Calculated properties

ωB97X-D3(BJ) run on Ta(OH)₃Cl₂ + H₂O → Ta(OH)₄Cl + HCl protolysis transition state in the gas phase, along the singlet reaction coordinate finished: length of the breaking Ta–Cl bond = 2.91 Å, Mayer bond index of the breaking Ta···Cl bond = 0.31, length of the breaking H–O bond = 1.56 Å, Mayer bond index of the breaking H···O bond = 0.17, forming Ta–O bond length = 2.03 Å, Mayer bond index for the forming Ta-O bond = 0.84
HSE06 on r2SCAN geometries run on amorphous multicomponent oxide with In, Ga and Zn cations in a mole ratio of 4:2:3, In atom (neighbours O at 2.07, 2.12, 2.13, 2.16 and 2.34 Å; nearest metal Zn at 3.11 Å; 5.35 Å from the defect) at an O vacancy holding one H (charge 0; as H on metal; the missing O was bonded to 3 In; nearest metals In at 2.1 Å, In at 2.2 Å, In at 2.3 Å, Ga at 3.0 Å and Zn at 3.4 Å) (remark: not checked against measurements; a learned potential made the glass; it may ionize in a larger cell; this method's Ga and In couplings were 30 to 70% too small in two measured radicals; the isotropic part lacks core polarization; this form is never the stable one in HSE06) finished: isotropic ¹¹⁵In HFCC = 107 MHz, smallest-magnitude principal value of the ¹¹⁵In hyperfine tensor = 106 MHz, principal hyperfine parameter A_ii of ¹¹⁵In (second largest in magnitude) = 107 MHz, ¹¹⁵In hyperfine interaction along the principal axis of strongest coupling = 109 MHz
RPBE//r2SCAN+rVV10 run on α-Al₂O₃(0001), hydroxylated, 15.3 bridging OH groups/nm², reaction O-H* + Mn(EtCp)2 → O-Mn(EtCp)* + EtCpH (first ligand exchange), cell cross-section 1.37 nm² parallel to the surface (remark: r2SCAN+rVV10 missed its lab check on barriers; crowded by its periodic images; the gas's spin state is unsure) finished: apparent barrier referenced to separated reactants = 1.77 eV
r2SCAN with half a core hole run on amorphous InGaZnO4 of low density (5.24 g/cm³), O atom (neighbours Ga at 1.81 Å (which has 4 O), In at 2.06 Å (5 O), In at 2.11 Å (6 O); 2.13 Å from the defect) at an O vacancy (charge +2; the missing O was bonded to 1 In, 1 Ga and 1 Zn; nearest metals Ga at 2.4 Å, In at 2.5 Å, Zn at 2.6 Å, Ga at 2.8 Å and Zn at 3.3 Å) (remark: such values missed their lab check; a learned potential made the glass) finished: ΔE_onset (O K-edge XAS, relative to the same atom without the defect) = 0.66 eV, O K-edge NEXAFS centroid shift referenced to the same atom without the defect = 0.06 eV
ωB97M-V//r2SCAN+rVV10 run on fluorinated (1̄11) surface of monoclinic ZrO₂ with 18.0 F atoms per nm², reaction Zr* + 4 F* + 2 CO(g) → Zr vacancy + ZrF4(CO)2(g) at a top Zr atom (originally bonded to 6 F; already out on the surface, 6.4 Å from its lattice site), on a reconstructed surface, cell area 1.33 nm² (remark: not checked against measurements; the surface has many rebuilt forms, and lower ones may exist; the surface is metastable, as it has a lower form) finished: ΔE_rxn per atom removed (overall reaction) = 1.99 eV
harmonic transition-state theory on rev-vdW-DF2 run on cleavage of hydrogen from surface-bound CH₂CHCH, with CHCHCH and H both staying adsorbed, on Ni₂Al₃(101̄1) terminated by aluminum (remark: this method missed its lab check on barriers) finished: lg(k_fwd/s⁻¹) at 200 °C = 3.0, lg(k_fwd/s⁻¹) at 300 °C = 4.8, lg(k_fwd/s⁻¹) at 400 °C = 6.1, log10 of the site-normalized backward rate constant in s⁻¹ at unit coverages, 300 °C = 1.5
HSE run on rutile titania [P4₂/mnm], substitutional F on the O site, μ_tot(q = +1) = 0 μB, μ_tot(q = 0) = 1 μB (remark: depends on the cell's size; the host also self-traps holes; from an extrapolated curve; such barriers missed their lab check, and real ones can be far lower) finished: nonradiative hole capture barrier in the Marcus approximation, charge state 0 before capture = 1.15 eV
r²SCAN run on non-crystalline In-Zn oxide of metal composition In:Zn = 1:3, O atom (bonded to 3 In and 1 Zn; 3.44 Å from the defect) at an O vacancy with one H 3.4 Å away (charge -1; as H on metal; the missing O was bonded to 3 In and 1 Zn; the metals nearest to the vacant site are In at 1.7 Å, Zn at 2.0 Å, Zn at 2.2 Å, Zn at 2.7 Å and Zn at 3.0 Å) (remark: not checked against measurements; a learned potential made the glass; it may ionize in a larger cell; metals trap two of the electrons, and in HSE06 such forms are almost never as stable as charge +1; without the cell's charged background, about 0.2 eV higher per unit of positive charge; with the core hole its sign may differ) finished: O 1s XPS binding energy shift (initial-state approximation) referenced to the mean of all O sites in the defect-free film = -0.19 eV, initial-state O 1s core-level binding energy shift relative to the same atom in the defect-free structure = -0.10 eV
B3LYP-D4/C-PCM run on transition state 2 for W-N bond breaking by aqueous HF in the oxidized W-nitride surface model cluster WO₂(OH)-NHWO₂OH, 3 further explicit waters, etchant at 1 mol/L, a path on which the metal first binds the new group; at this point: W-N breaks and H transfer finished: distance between the central W and the leaving N = 2.432 Å, imaginary-mode frequency ν_i (magnitude) = 208 cm^-1
r²SCAN run on normal As-As bond close to the interface between Al₂O₃ and the As-terminated GaAs(001) surface, 1.0 Å into the GaAs from interface 1, the upper As-terminated (001) face of GaAs against Al2O3, total charge 0, reaction: among the atoms of As-As + HF, a step that breaks As-H and forms As-H (remark: one path at one site in one model; not checked against measurements) finished: E_IS − E(site⁰) − E(HF, gas) = -2.16 eV, energy change from the isolated neutral site and gaseous HF to the final state = -1.56 eV
r2SCAN+rVV10 run on Al3 cluster adsorbed on clean TaC(100), unreacted adsorbed state (remark: this method missed its lab check) finished: E_upright/heaped − E_flat = 1.19 eV
RPBE run on a single W adatom on one layer of pseudomorphic Ru on Cu(111) (remark: not checked against measurements; a lower route may have been missed; the adatom is metastable, as it's lower once it enters or rearranges the surface; it may sink or react before it hops; the adatom is partly embedded, or the surface buckles under it; the added element's arrangement is assumed) finished: exchange-mechanism migration barrier of the adatom at the surface = 0.275 eV
PBEsol on HSE06 geometries run on wurtzite zinc(II) oxide, Sn-Ag pair (Sn_Zn–Ag_Zn), charge +2, spin 1/2, about C1 symmetry, nucleus: Zn with 4 O at 1.96 to 1.98 Å, 3.47 Å from the atom with the most spin (remark: the isotropic part lacks core polarization) finished: a_iso(⁶⁷Zn) = -4.43 MHz, axial hyperfine parameter b(⁶⁷Zn) (where A∥ = a + 2b) = -1.38 MHz
r2SCAN molecular dynamics run on antimony tritelluride, Te primary knock-on atom (PKA), quintuple-layer tetradymite, 3 bonded Sb, 140 atoms at 0 K with the r2SCAN+rVV10 lattice, PKA direction roughly 3° from [112̄0], 42° from pointing at a bonded neighbour, its line passing 0.2 Å from the Te atom 4.3 Å ahead finished: peak displacement of the struck atom (14.3 eV recoil) = 4.35 Å
RPBE run on single aluminum adatom at an A-type step, with its square microfacet, on Au(111) (remark: a lower site may have been missed; the adatom is metastable, as it's lower once it enters or rearranges the surface) finished: step attachment energy at the ascending step edge, relative to the terrace (negative if bound to the step) = -0.863 eV
r²SCAN run on non-crystalline Ga-Zn oxide of metal composition Ga:Zn = 5:1, O atom (bonded to 3 Ga; 2.18 Å from the defect) at an O vacancy holding one H (charge +1; as H on metal; the missing O was bonded to 3 Ga; nearest metals Ga at 1.6 Å, Ga at 1.9 Å, Ga at 2.3 Å, Ga at 3.2 Å and Ga at 3.6 Å) (remark: not checked against measurements; a learned potential made the glass; includes a lasting rearrangement of the glass; without the cell's charged background, about 0.2 eV higher per unit of positive charge; with the core hole its sign may differ) finished: O 1s XPS binding energy shift (initial-state approximation) referenced to the mean of all O sites in the defect-free film = 0.27 eV, initial-state O 1s core-level binding energy shift relative to the same atom in the defect-free structure = 0.39 eV